Simulation summary

According to PBEsol, Ba2Ga2TaNbO10 in P-1 has a volume of 14 A^3/atom.

According to HSE06, CdMgSi$_{2}$As$_{4}$ in I-4, #82 has a calculated band gap of 1.9 eV.

According to LAK, LiAgAl$_{2}$S$_{4}$ (lithium silver aluminum sulfide) in I-42m, #121 has a formation energy from the elements of -1.2 eV/atom.

At the SevenNet-l3i5 (machine-learned potential) level, the Ti-Ta-W compound TiTa$_{2}$W in P4/mmm, #123 (at the lattice parameters of TiTa$_{2}$Cr) (remark: without LO-TO splitting) shows a top zone-centre optical mode of 276 cm⁻¹.

According to r2SCAN, AlGaN$_{2}$ (aluminum gallium nitride) in R3m, #160 (under biaxial strain of -1.6% in the (0001) plane) has a lattice parameter a of 3.085 Å, a lattice constant c of 30.93 Å, a crystal density of 4.874 g/cc, a mean nearest-neighbor separation of 1.895 Å, a minimum distance from N to its nearest neighbors of 1.879 Å and a maximum distance from N to its first-shell neighbors of 1.953 Å.

At the PET-OMat-S (machine-learned potential) level, ZnAl$_{6}$SnN$_{8}$ (zinc aluminum tin nitride) in P-42m, #111 shows a second-order elastic constant C$_{44}$ of 146.3 GPa, a Poisson's ratio (Voigt–Reuss–Hill average) of 0.248, a longitudinal sound speed in the polycrystalline material of 8.701 km/s, a polycrystalline shear wave velocity of 5.035 km/s and a Debye temperature derived from elastic moduli of 738.8 K.

At the r2SCAN level, ZnLuAsO in R-3m, #166 shows an orientationally averaged effective hole mass (harmonic average) of 0.311 m0.

According to HSE06, AlInPSb in Pmm2, #25 has a calculated smallest valence-to-conduction band gap at the same k-point of 0.874 eV.

According to revM06, Pb$_{4}$S$_{3}$Te in Cmmm, #65 has a volume of 29 A^3/atom.

According to PET-MAD-S 1.6 (machine-learned potential), InAl2BAs4 in Amm2 has a Debye temperature derived from elastic moduli of 362.2 K.

According to HSE06, TiPt5 in Cmmm (remark: without LO-TO splitting) has a top zone-centre optical mode of 224 cm⁻¹.

At the HSE06+D3(BJ) level, GaAsSiSe in P3m1, #156 shows a calculated band gap of 1.0 eV.